Simulation summary

When aluminum on the silicon site (Al_Si) in SiSe2 (space group P21/c, No. 14) (site 4e at 0.36 0.2 0.36, in the growth that favours it most) is calculated with r2SCAN+rVV10 with HSE06 band edges (remark: further charges may be stable), the midgap formation energy is 0.00 eV. We ran r2SCAN with HSE06 band edges on antisite arsenic on the boron sublattice (As_B) in cubic BAs (space group F-43m, No. 216) (in the growth that favours it most) (remark: further charges may be stable) and found that its energy of formation for net charge +2 with the electron chemical potential at the VBM is 1.96 eV, its energy of formation for net charge +1 with the electron chemical potential at the VBM is 2.69 eV and its energy of formation for net charge 0 with the electron chemical potential at the VBM is 3.94 eV. We ran r²SCAN on a neutral tin-site vacancy (V_Sn) in D019 SnFe3 (Sn-rich) and found that its unrelaxed formation energy E_f is 2.41 eV and its variation of the total magnetic moment is 0.6 μB. When hafnium hopping between interstitial positions in diamond-cubic Si (charge state +1, unpaired electrons: 3) is calculated with RPA+ on r2SCAN's orbitals (remark: If the spin changes on the way, to 1 unpaired electrons, the barrier in r2SCAN could be as low as 2.18 eV; If the spin changes on the way, to 1 unpaired electrons, the barrier in HSE06 could be as low as 2.21 eV), the Em (3D) is 2.56 eV. When N on As's site in MgAs4 (space group P41212) (site 8b at 0.02 0.9 0.13, in the growth that favours it most) is calculated with r2SCAN with HSE06 band edges, the energy of formation for net charge 0 with the electron chemical potential at the VBM is 2.08 eV and the energy of formation for net charge -2 with the electron chemical potential at the VBM is 5.03 eV. We ran r²SCAN on a pair made of gallium on the tin site and indium on the tin site (Ga_Sn–In_Sn) in rutile SnO2 and found that its ΔE relative to the closest pair (lowest found, q = -2, d = 4.76 Å) is -0.10 eV. When a pair made of nitrogen at a substitutional site and interstitial hydrogen (N_C–H_i) in diamond (C) is calculated with HSE, the (0/+) thermodynamic transition level above the valence band edge is 0.81 eV and the (0/+) thermodynamic transition level below the conduction band edge is 4.49 eV. When As on S's site in Zn4P6N12S (space group I-43m) is calculated with r2SCAN with HSE06 band edges, the luminescence band width at room temperature for capture of an electron by the defect with charge 0 is 0.52 eV.